Simulation summary

(101)-oriented tetragonal LaPd₂SbP surface (space group P4/nmm, #129), top layer La, then PdP; DFT-r2SCAN; electron work function: 3.3 eV
(111)-oriented Heusler Pd₂MnSn surface, top layer Pd, then Sn; DFT-r2SCAN; electron work function: 4.3 eV
(10-10)-oriented hexagonal EuAgP surface (space group P6₃/mmc, #194), top layer a half-occupied layer of Eu, then AgP; DFT-r2SCAN; electron work function: 2.0 eV
(001)-oriented tetragonal Cu₃SbSe₄ surface (space group I-42m, #121), top layer a half-occupied layer of Cu, then 2 Se; DFT-r2SCAN; electron work function: 4.9 eV
(101)-oriented tetragonal Mn₃Al₅ surface (space group I4/mmm, #139), top layer Al, then Al and Mn; DFT-r2SCAN; electron work function: 4.2 eV
(001)-oriented monoclinic Ta₂NiP surface (space group P2₁/m, #11), top layer Ta, then P; DFT-r2SCAN; electron work function: 3.2 eV
(100)-oriented orthorhombic Yb₂Ge surface (space group Pnma, #62), top layer Yb, then 2 Ge; DFT-r2SCAN; electron work function: 2.8 eV
(001)-oriented tetragonal PrCoSb₂ surface (space group P4/nmm, #129), top layer Pr, then Sb; DFT-r2SCAN; electron work function: 2.5 eV